Crystal	Symmetry	System	Functional	Remark	Result	experiment
C40 chromium disilicide	P6222	-	PBEsol+DMFT	-	maximum long-time d-shell magnetic moment in the paramagnetic phase 0.039 μ_B; largest instantaneous d-electron local moment 1.806 μ_B	-
Ba6Ni5O15	R32	-	DFT (r2SCAN)	-	a 9.930 angstrom; unit-cell parameter c 12.74 angstrom	a = 9.889, c = 12.867 Å
RuIr(11-20)	P-6m2	4.1 Å film	r2SCAN+SOC	-	electronic density of states near the Fermi level (within about 0.2 eV) 1.548 states/eV per atom	-
Mg2Pd5Ag5	C2/m	-	vdW-DF-C09	-	electronic density of states near the Fermi level (within about 0.4 eV) 0.336 states/eV per atom	-
RuCo2GeSi2	P4mm	-	DFT (r2SCAN)	doubtful	cell volume per atom 12 Å³ per atom	-
ordered TiCl1.5I1.5	Amm2	neutral Cl-on-I antisite (site 1 of 2), 32-atom cell	rVV10	-	mean outward displacement of first-shell atoms from the defect site 0.036 angstrom; displacement d_max of the most displaced host atom 0.088 angstrom	-
Cs2K2OsO4(010)	C2/m	9.6 Å film	HISS	-	computed band gap Eg 1.9 eV	-
lithium hexachlorohafnate	R-3	isolated sheet, 3 layers	DFT (PBEsol)	-	electron affinity χ 3.9 eV	-